formula; space group; system; functional; remark; result
Pb2ZrTiO6 (lead zirconium titanium oxide); Pmm2, no. 25; -1% isotropic strain within the (001) plane; r²SCAN; -; volume per atom 13.8 Å³/atom
Ba3GeO5; I4/mcm, no. 140; +1.5% isotropic strain within the (001) plane; GGA-PBE; -; theoretical minimum direct band gap 2.842 eV
Zr3Si3N8; P31c, no. 159; -; GGA-PBEsol; -; directional harmonic mean hole mass ⟨1/mh*⟩⁻¹ 1.149 mₑ
MgZnTi2O6 (magnesium zinc titanium oxide); R3, no. 146; +1% isotropic strain within the (0001) plane; PBE+U; doubtful: it includes the strain energy of another functional's geometry; E(ε) − E(0) 1.146 meV/atom
zinc-blende Si0.5Ge0.5; -; -0.75% isotropic strain within the (001) plane; WC; -; volume per atom 21.0 Å³/atom
Na2NiVO4 (sodium nickel vanadium oxide); Imma, no. 74; -; r²SCAN; -; highest spin magnetic moment among all atomic sites 1.630 μB
Si3H; -; freestanding sheet, +1% equibiaxial in-plane strain; PET-MAD-S 1.6 (machine-learned potential); -; lowest q = 0 optical phonon frequency ν_opt (minus sign if imaginary) 70.57 cm⁻¹
Ruddlesden-Popper Ba2PbO4; I4/mmm; at 15 GPa; r²SCAN; -; theoretical minimum direct band gap 2.583 eV